DFT results

Task: estimate the r2SCAN+D4 result for AgScSe₆Ti₂ [P-31m, No. 162] (remark: the crystal is unstable).
Answer: energy required to release solid Se 0.08 eV atom⁻¹

Q: What does r2SCAN+D4 give for AgNbSe₂ [P6₃mc, No. 186] (remark: the crystal is unstable)?
A: The energy required to release solid Se is 0.16 eV atom⁻¹.

Q: What does r2SCAN+rVV10 give for CsSbSe₂ [P2₁/c, No. 14]?
A: The energy required to release solid Se is 0.68 eV atom⁻¹ and the mass fraction released as Se in the first step is 19.1 %.

Task: estimate the r2SCAN+rVV10 result for AgNdSe₂ [P-42₁m, No. 113] (remark: the crystal is unstable).
Answer: energy required to release solid Se 0.14 eV atom⁻¹

Q: What does r2SCAN+rVV10 give for InKSe₂ [I4/mcm, No. 140]?
A: The energy required to release solid Se is 1.54 eV atom⁻¹ and the mass fraction released as Se in the first step is 25.3 %.